First-principles data

formula  case  functional  remark  result
uncovered cubic TaN(100) in a distorted form  reaction Hacac → acac* + H* (by O-H scission, with the H going to the surface's N; Hacac = acetylacetone (enol)), 1.54 nm² cell, gas at 10 Pa  transition-state theory on optB88-vdW//r2SCAN+rVV10  r2SCAN+rVV10 missed its lab check on sticking probabilities; a lower path may exist; a structure isn't fully relaxed; its electronic state is in doubt; the ideal slab's distortion is peculiar to this cell  Ea(from adsorbed state, 250 °C) in the Arrhenius rate law 1.25 eV; log10 of the rate constant from the adsorbed state in s⁻¹ at 250 °C 1.1; log10 kr (reverse reaction, kr in s⁻¹) at 250 °C 0.4; log10(r_fwd / s⁻¹) per site at 250 °C, reverse reaction neglected 1.1
Mo(110) (clean surface)  reaction CoCp(CO)2 → C7H4CoO2* + H* (by C-H scission; CoCp(CO)2 = dicarbonyl(cyclopentadienyl)cobalt), 1.12 nm² cell, gas at 10 Pa  transition-state theory on rev-vdW-DF2//r2SCAN+rVV10  this method missed its lab check on sticking probabilities; a structure isn't fully relaxed; the adsorbed molecule has a nearly broken bond; with estimated vibrations  Ea(from adsorbed state, 250 °C) in the Arrhenius rate law 0.71 eV; log10 of the rate constant from the adsorbed state in s⁻¹ at 250 °C 6.5
H-terminated Si0.5Ge0.5(100)-(2×1) (one H per dimer atom)  reaction Ge-H* + MoO2Cl2 → Ge-Cl* + MoHO2Cl, 1.22 nm² cell, gas at 10 Pa  transition-state theory on optB88-vdW//r2SCAN+rVV10  r2SCAN+rVV10 missed its lab check on sticking probabilities; one random arrangement of the alloy  Ea(from adsorbed state, 250 °C) in the Arrhenius rate law 0.78 eV; log10 of the rate constant from the adsorbed state in s⁻¹ at 250 °C 4.8; log10 kr (reverse reaction, kr in s⁻¹) at 250 °C 10.4; log10 of the reaction probability at 250 °C -7.7
O-covered TiN(111) (1 ML O in the sites the next N layer would occupy), 1/3 of the O carrying H  reaction C5H13O3Si* + H2 → C5H14O3Si + H* at a full inhibitor layer of trimethoxy(propyl)silane (bound by Si(nPr)(OMe)3 + H* → SiC5H13O2* + CH4O; 1.8 per nm²), 1.62 nm² cell, gas at 10 Pa  transition-state theory on rev-vdW-DF2//r2SCAN+rVV10  r2SCAN+rVV10 missed its lab check on layers' densities and losses  Ea(from adsorbed state, 250 °C) in the Arrhenius rate law 2.50 eV; log10 of the rate constant from the adsorbed state in s⁻¹ at 250 °C -13.5; log10 kr (reverse reaction, kr in s⁻¹) at 250 °C 1.1; EA (Arrhenius) for volatile product desorption at 250 °C 1.05 eV; log10 k_des (k_des in s⁻¹) for the gaseous product at 250 °C 9.4; log10 of the reaction probability at 250 °C -26.3
amorphous SiO2 with 4.1 OH per nm²  reaction O-H* + Al(iBu)3 → O-Al(iBu)2* + isobutane (Al(iBu)3 = triisobutylaluminium) at a full inhibitor layer of (dimethylamino)trimethylsilane (bound by SiMe3(NMe2) + H* → SiC3H9* + C2H7N; 2.8 per nm²), less one molecule per cell,, 1.45 nm² cell, gas at 10 Pa  transition-state theory on optB88-vdW//r2SCAN+rVV10  not checked against measurements; one patch of a glass that a learned potential made; the slab has a lower form; with estimated vibrations  Ea(from adsorbed state, 250 °C) in the Arrhenius rate law 0.69 eV; log10 of the rate constant from the adsorbed state in s⁻¹ at 250 °C 6.4; log10 kr (reverse reaction, kr in s⁻¹) at 250 °C -10.9; EA (Arrhenius) for volatile product desorption at 250 °C 0.46 eV; log10 k_des (k_des in s⁻¹) for the gaseous product at 250 °C 10.9; log10 of the reaction probability at 250 °C -2.0
bare W(110)  reaction Zr(NMe2)4 → C8H23N4Zr* + H* (by C-H scission; Zr(NMe2)4 = tetrakis(dimethylamido)zirconium) at a full inhibitor layer of butanethiol (bound by BuSH → C4H9S* + ½ H2; 6.1 per nm²), less one molecule per cell,, 1.48 nm² cell, gas at 10 Pa  transition-state theory on rev-vdW-DF2//r2SCAN+rVV10  not checked against measurements; from a constrained structure, not a true saddle; the reference layer relaxed to a lower form; with estimated vibrations  Ea(from adsorbed state, 250 °C) in the Arrhenius rate law 4.20 eV; log10 of the rate constant from the adsorbed state in s⁻¹ at 250 °C -32.5; log10 of the reaction probability at 250 °C -46.9
disordered RuO2 layer on Ru(0001), with 3.8 OH per nm² (a model of ruthenium's native oxide)  reaction Ru(EtCp)2 → C14H17Ru* + H* (by C-H scission; Ru(EtCp)2 = bis(ethylcyclopentadienyl)ruthenium), 1.57 nm² cell, gas at 10 Pa  transition-state theory on optB88-vdW//r2SCAN+rVV10  r2SCAN+rVV10 missed its lab check on sticking probabilities; an approximate top, which may be no true saddle; its electronic state is in doubt; one patch of a glass that a learned potential made  Ea(from adsorbed state, 250 °C) in the Arrhenius rate law 0.65 eV; log10 of the rate constant from the adsorbed state in s⁻¹ at 250 °C 6.4; log10 kr (reverse reaction, kr in s⁻¹) at 250 °C 1.5; log10(r_fwd / s⁻¹) per site at 250 °C, reverse reaction neglected 4.0
OH-terminated amorphous HfO2 (6.7 OH nm⁻²)  reaction O-H* + Mo(PhEt)2 → O-Mo(PhEt)(PhEt·H)* (Mo(PhEt)2 = bis(ethylbenzene)molybdenum), 1.19 nm² cell, gas at 10 Pa  transition-state theory on optB88-vdW//r2SCAN+rVV10  r2SCAN+rVV10 missed its lab check on sticking probabilities; a lower path may exist; crowded by its periodic images; one patch of a glass that a learned potential made  Ea(from adsorbed state, 250 °C) in the Arrhenius rate law 1.38 eV; log10 of the rate constant from the adsorbed state in s⁻¹ at 250 °C -1.4; log10 kr (reverse reaction, kr in s⁻¹) at 250 °C 3.6; log10(r_fwd / s⁻¹) per site at 250 °C, reverse reaction neglected -1.8